Simulation summary

EAM (force field) gives Fe2PtPd (space group Pmm2) a softest optical mode frequency at q = 0 (negative if unstable) of 72.24 cm-1.
GLLB-SC gives TiSiC2 (space group P63mc) a calculated minimum direct band gap of 2.068 eV.
PBE gives NbWS3Te (space group P3m1) (-3% biaxial strain in the (0001) plane) a density of states within about 0.2 eV of the Fermi energy of 0.310 states/eV per atom.
SevenNet-0 (machine-learned potential) gives kutnohorite CaMnC2O6 a volume of 11.7 A^3/atom.
rev-vdW-DF2 predicts that ordered CuS0.5Se0.5 (space group P3m1) has an a-axis length of 3.875 angstrom, a lattice parameter c of 16.99 angstrom, a D_calc of 5.369 g/cm³, an average nearest-neighbor distance of 2.291 angstrom, a shortest bond length from Se to its first coordination sphere of 2.277 angstrom and a longest Se bond length in the first coordination shell of 2.413 angstrom.
PBEsol predicts that PdNi4 (space group R-3m) (no spin) has a density of states within about 0.2 eV of the Fermi energy of 2.785 states/eV per atom and a relative energy E_rel (FM-initialized state taken as zero) of 69.67 meV per Ni atom.
RPBE+U predicts that Na2Mn3VO8 (space group R-3m) has a density of states within about 0.4 eV of the Fermi energy of 0.206 states/eV per atom, a spin polarization near EF of 100 % and a largest local spin magnetic moment μ_spin of 3.543 μ_B.
MACE-MPA-0 (machine-learned potential) gives NaLiMn2S4 (space group Pm) a bulk modulus of 28 GPa.
PBE gives MnRhNiGe (space group F-43m) a density of states within about 0.2 eV of the Fermi energy of 0.819 states/eV per atom, a ⟨vF⟩ of 3.492 10⁵ m/s, a spin polarization near EF of -33.81 % and a largest local spin magnetic moment μ_spin of 3.440 μ_B.
rev-vdW-DF2 gives ordered InSe0.5S0.5 (space group C2/m) a volume of 28.4 A^3/atom.
HSE06 gives Hf2ZrTiO8 (space group P2/m) a calculated minimum direct band gap of 3.982 eV.
PBEsol predicts that KSrCO3F (space group P-6m2) (+1.5% uniaxial strain along [0001]) has a CBM effective mass of 0.61 m0.
PBE+D3(BJ) gives Sn3ZnO4 (space group Pmm2) (-0.75% biaxial strain in the (001) plane) a volume of 17.2 A^3/atom.
r²SCAN gives ZnGeCSe (space group I212121) (+4.5% biaxial strain in the (100) plane) a calculated E_gap of 0.53 eV.
HSE06 gives NaGdTi2O6 (space group I-42m) a largest local spin magnetic moment μ_spin of 6.847 μ_B.
LDA predicts that Pb4SnS5 (space group Immm) has a volume of 24.7 A^3/atom.
PBE predicts that HfSnTe4 (space group I-4) (-2.4% biaxial strain in the (001) plane) has a volume of 39.9 A^3/atom.
PBE gives MgZn2O3 (space group P63mc) an a-axis length of 3.292 angstrom, a lattice parameter c of 15.71 angstrom, a D_calc of 4.572 g/cm³ and an average nearest-neighbor distance of 1.997 angstrom.
PBE+D3(BJ) predicts that Al2NP (space group R3m) (+2.25% shear strain between [0001] and [1-100]) has a calculated E_gap of 0.00 eV.
r²SCAN predicts that PtNi4CuAl6 (space group Pm) (+1% uniaxial strain along [010]) has a density of states within about 0.4 eV of the Fermi energy of 0.312 states/eV per atom.
PBEsol predicts that CuMnAs (space group Pmm2) (+1% biaxial strain in the (001) plane, other dimensions held) has an average nearest-neighbor distance of 2.451 angstrom, a shortest bond length from As to its first coordination sphere of 2.429 angstrom and a longest As bond length in the first coordination shell of 2.647 angstrom.
GW (G0W0@PBE) predicts that ordered GeS0.5Te0.5 (space group Cm) (-3% biaxial strain in the (100) plane) (remark: doubtful: the gap is so narrow that the bands may be crossed or inverted) has a calculated E_gap of 0.03 eV.
RPBE gives Ta2WCo9 (space group P-3m1) a calculated E_gap of 0.00 eV.
r²SCAN predicts that VNbSe4 (space group Pmma) has a formation energy per atom of -0.56 eV per atom.